Calculated properties

compound & space group & system & method & remark & result & measured \\
\hline
BiSbSeTe$_{2}$ & C2/m, monoclinic & - & PET-MAD-S 1.6+D3(BJ) (machine-learned potential) & - & Hill shear modulus 19.89 GPa; Hill-averaged Young's modulus 50.10 GPa; VRH Poisson's ratio 0.260 & - \\
(0001)-oriented SnO$_{2}$ surface & P3$_{1}$21, trigonal & 10.4 Å film & PBE0@PBE & - & EA 5.0 eV & SnO2 (P42/mnm): electron affinity 4.8 eV \\
TaMoSe4 & P-6m2 & Bi substituting for Mo, 1 in 4 & rev-vdW-DF2 & doubtful & near-Fermi-level density of states (DOS, window half-width ≈ 0.4 eV) 0.584 states/eV per atom & - \\
B1 HfC & - & - & DFT-LDA & - & unit-cell parameter a 4.579 Å & a = 4.641 Å \\
TiGeSi & Fdd2 & (110) surface, 8.5 Å film & DFT (r2SCAN) & - & E$_{surf}$ 1.6 J m-2 & - \\
MoNbS$_{4}$ & Cm, monoclinic & - & optB88-vdW & - & near-Fermi-level density of states (DOS, window half-width ≈ 0.4 eV) 0.531 states/eV per atom & - \\
NiMnCoFe & P4mm, tetragonal & - & DFT (r2SCAN) & - & volume per atom 12 A^3/atom & - \\
Co2NiCu2 & P3m1 & Li substituting for Cu (site 4 of 4), 8.33% Li & DFT (PBEsol) & - & unit-cell parameter a 2.472 Å; cell parameter along the c axis 20.31 Å; average distance from the dopant site to its 12 nearest neighbors 2.506 Å; lattice volume change on a per-atom basis -0.043 % & - \\